- TiN/o-Hf<sub>0.5</sub>Zr<sub>0.5</sub>O<sub>2</sub>/TiN stack in short circuit ((001)-oriented Pca2_1 film, Ti-terminated (111) electrodes), 8 cation planes thick, ordered alloy, rock-salt TiN strained to fit the film, single domain, polarization counted from cubic fluorite, with Sn in place of all the outermost cations at its top interface, polarized toward the top interface, at the interface that the polarization points away from: r2SCAN+rVV10 (remark: not checked against measurements; an interface reacted) distance from the film's outermost cations to the electrode's first plane 2.80 Å, buckling of the electrode's first plane 0.16 Å, Bader charge of the nearer half of the electrode 6.20 e/nm², mean Bader charge of the film's outermost O -1.40 e, greatest height of the film's O beyond its outermost cations 1.70 Å
- diamond cubic Si in Fd-3m, Pt on Si's site next to S on Si's site, charge 0, spin 1, about C3v symmetry, nucleus: Pt with 3 Si at 2.32 to 2.33 Å and 1 S at 2.42 Å, part of the defect and with the most spin: HSE06 (remark: transition-metal guests' couplings missed their lab check; the ground state is unsure; sensitive to the k-mesh; much of the isotropic part may be the PAW potential's error; rough, as it's sensitive to the k-mesh; the orbital term is left out, and may be large) isotropic ¹⁹⁵Pt hyperfine coupling a -310 MHz